{"compound": "amorphous In-Zn-O with In:Zn = 1:5", "system": "O atom (of a hydroxyl; neighbours Zn at 1.95 Å (which has 4 O), Zn at 2.07 Å (4 O), Zn at 2.17 Å (4 O); H at 1.011 Å; 1.01 Å from the defect) at interstitial H (charge +1; as a hydroxyl; nearest metals Zn at 2.3 Å, Zn at 2.4 Å, Zn at 2.8 Å, Zn at 2.8 Å and Zn at 2.8 Å)", "method": "LAK ΔSCF on r2SCAN geometries", "remark": "a learned potential made the glass; without the cell's charged background, about 0.2 eV higher per unit of positive charge", "core-level O 1s binding-energy shift (relative to its element's mean in the defect-free film) [eV]": 1.50}
{"compound": "H₃PO₄-mediated Si–O bond hydrolysis in Si(OH)F₂–OSi(OH)₃ (SiO₂ cluster model) in water", "system": "3 further explicit waters, etchant at 1 mol/L, associative path", "method": "LC-ωPBE-D3(BJ)/SMD//B3LYP-D4", "remark": "this method missed its lab check", "Gibbs energy of the third intermediate relative to the separated reactants (adduct, 25 °C) [kJ/mol]": 37.3}
{"compound": "gas-phase ligand-exchange reaction ZrCl₄ + BBr₃ → ZrBrCl₃ + BBr₂Cl", "method": "transition-state theory with Eckart tunneling on PBE0-D3(BJ)//ωB97X-D3(BJ)", "remark": "not checked against measurements", "log10 of the rate constant in cm³ molecule⁻¹ s⁻¹ (100 °C, high-pressure limit)": -15.7, "log10 of the rate constant in cm³ molecule⁻¹ s⁻¹ (200 °C, high-pressure limit)": -15.5, "log10 of the rate constant in cm³ molecule⁻¹ s⁻¹ (300 °C, high-pressure limit)": -15.4, "log10 of the rate constant in cm³ molecule⁻¹ s⁻¹ (400 °C, high-pressure limit)": -15.2}
{"compound": "the reaction N2H4* → NH2NH* + H* on Mo(321) precovered with 1.2 PhEt per nm²", "system": "1.67 nm² cell, PhEt: ethylbenzene", "method": "rev-vdW-DF2", "remark": "not checked against measurements", "reaction energy (each species adsorbed separately) [eV]": -1.23}